First-principles data

zircon-type HfSiO4, Zn interstitial, lowest-energy state along the hop path | DFT (PBEsol) (remark: not checked against measurements) | algebraically smallest eigenvalue of P_ij, the elastic dipole tensor, in the 0 charge state (positive if the crystal expands) 13.6 eV | middle principal value of the elastic dipole tensor P_ij at q = 0 (positive = expands the crystal) 16.8 eV | maximum eigenvalue of the elastic dipole tensor P_ij for q = 0 (positive = expansive) 23.9 eV
zinc blende ZnSe, Cl-for-Se substitution neighboring a Zn vacancy defect, lowest formation energy configuration for each q | DD-r2SCAN (remark: not checked against measurements) | lowest eigenvalue of the elastic dipole tensor in charge state -1, with the Fermi level at the VBM (positive for lattice expansion) -4.9 eV | elastic dipole P_mid (intermediate eigenvalue, positive for outward expansion of the crystal), charge -1, E_F = VBM -4.9 eV | largest eigenvalue of the defect force-dipole tensor at charge -1, with the Fermi level at the valence band edge (positive when the defect expands the lattice) -4.0 eV
diamond cubic Si (Fd-3m), Pt on Si's site next to interstitial Na, in its lowest form at each charge | DD-r2SCAN (remark: the spin is unsure) | lowest eigenvalue of the elastic dipole tensor in charge state +1, with the Fermi level at the VBM (positive for lattice expansion) 3.5 eV | elastic dipole P_mid (intermediate eigenvalue, positive for outward expansion of the crystal), charge +1, E_F = VBM 3.9 eV | largest eigenvalue of the defect force-dipole tensor at charge +1, with the Fermi level at the valence band edge (positive when the defect expands the lattice) 16.3 eV
Cu2O (Pn-3m), Cl on O's site next to Na on Cu's site, in its lowest form at each charge | HSE06 hybrid DFT (remark: not checked against measurements) | lowest eigenvalue of the elastic dipole tensor in charge state +1, with the Fermi level at the VBM (positive for lattice expansion) 18.8 eV | elastic dipole P_mid (intermediate eigenvalue, positive for outward expansion of the crystal), charge +1, E_F = VBM 18.9 eV | largest eigenvalue of the defect force-dipole tensor at charge +1, with the Fermi level at the valence band edge (positive when the defect expands the lattice) 20.9 eV
wurtzite GaN (P63mc), Ca on Ga's site next to interstitial Li, in its lowest form at each charge | HSE06 hybrid DFT (remark: not checked against measurements) | algebraically smallest eigenvalue of P_ij, the elastic dipole tensor, in the 0 charge state (positive if the crystal expands) 16.5 eV | middle principal value of the elastic dipole tensor P_ij at q = 0 (positive = expands the crystal) 20.5 eV | maximum eigenvalue of the elastic dipole tensor P_ij for q = 0 (positive = expansive) 21.5 eV
MgO (magnesium oxide) (Fm-3m), Sc-for-Mg substitution neighboring a Ti-for-Mg substitution, lowest formation energy configuration for each q | r2SCAN meta-GGA (remark: the pair may not be bound; the supercell may bias an open shell's anisotropy; not checked against measurements) | lowest eigenvalue of the elastic dipole tensor in charge state +2, with the Fermi level at the VBM (positive for lattice expansion) 7.4 eV | elastic dipole P_mid (intermediate eigenvalue, positive for outward expansion of the crystal), charge +2, E_F = VBM 8.5 eV | largest eigenvalue of the defect force-dipole tensor at charge +2, with the Fermi level at the valence band edge (positive when the defect expands the lattice) 9.7 eV
quartz (SiO2) (P3221), Mg-for-Si substitution neighboring a Mg-for-Si substitution, lowest formation energy configuration for each q | HSEsol (remark: depends on the cell's size; not checked against measurements) | algebraically smallest eigenvalue of P_ij, the elastic dipole tensor, in the 0 charge state (positive if the crystal expands) -2.8 eV | middle principal value of the elastic dipole tensor P_ij at q = 0 (positive = expands the crystal) 4.1 eV | maximum eigenvalue of the elastic dipole tensor P_ij for q = 0 (positive = expansive) 11.5 eV
theta-Al2O3, N-for-O substitution neighboring a N-for-O substitution, lowest formation energy configuration for each q | HSE06 hybrid DFT (remark: not checked against measurements) | algebraically smallest eigenvalue of P_ij, the elastic dipole tensor, in the 0 charge state (positive if the crystal expands) -9.3 eV | middle principal value of the elastic dipole tensor P_ij at q = 0 (positive = expands the crystal) 7.9 eV | maximum eigenvalue of the elastic dipole tensor P_ij for q = 0 (positive = expansive) 10.7 eV